Task: estimate the DFT (r2SCAN) result for Sn4SiCGe4 (P1) (-0.5% biaxial strain parallel to (001)) (remark: doubtful: the gap is so narrow that the bands may be crossed or inverted).
Answer: calculated energy gap 0.1 eV

Task: estimate the DFT-PBEsol result for ordered Mg0.5Hg0.5GeP2 (I-4) (remark: doubtful).
Answer: average high-frequency dielectric constant 12.66 and directionally averaged long-wavelength refractive index 3.558

Task: estimate the DFT-PBEsol result for WNi3 (P63/mmc) (+2.4% biaxial strain in the (11-20) plane).
Answer: R(589 nm) 66.49 %, index of refraction at 589 nm 4.792, k (589 nm) 4.863, index of refraction at 193 nm 1.025 and k (193 nm) 2.184

Q: What does hybrid DFT (HSE06) give for La4Mg4N4SO3 (Cm) (+3% biaxial strain parallel to (001))?
A: The lattice parameter a is 11.96 Å, the cell length b is 7.919 Å, the unit-cell parameter c is 8.207 Å, the density is 4.604 g/cm³, the ⟨d_NN⟩ is 2.156 Å and the shortest bond length from O to its first coordination sphere is 1.968 Å.